Q: What does r²SCAN give for dirubidium tetraborate (No. 2)?
A: The magnetic moment is 0.00 μB per atom.

When As2Se3 (phase not stated) is measured, the smallest direct gap is 2.0 eV (single crystal, 300 K, optical absorption).
Q: What does r2SCAN+rVV10 give for arsenic(III) selenide (No. 12)?
A: The calculated least direct gap is 0.80 eV.

Q: What does HSE06+D3 give for Mg6Sb3As (P3m1)?
A: The bulk modulus in HSE06 is 55 GPa, the shear modulus in HSE06 is 24 GPa, the Young's modulus in HSE06 is 62 GPa, the ratio of bulk to shear modulus is 2.33 and the shear modulus of the softest plane and direction is 14.8 GPa.

Q: What does r²SCAN give for MgSc3H6 (No. 166)?
A: The formation energy is -0.62 eV per atom.

Q: What does G0W0@HSE06 with spin-orbit coupling give for InTlCaSb2 (No. 166) (start: HSE06)?
A: The margin of the class by G0W0 is 0.41 eV, the inversion energy by G0W0 (negative if inverted) is -0.41 eV and the lasting inversion energy by G0W0 is -0.41 eV.

Task: estimate the r2SCAN+U result for FeCsO2 (No. 198).
Answer: magnetic moment 0.00 μB per atom

Task: estimate the r2SCAN+U result for Al3Cu5F24 (No. 12).
Answer: shear modulus 48 GPa and Young's modulus 118 GPa

Q: What does r2SCAN+U give for TcGaFeNi3O8 (No. 160)?
A: The volume is 10.5 Å³ per atom.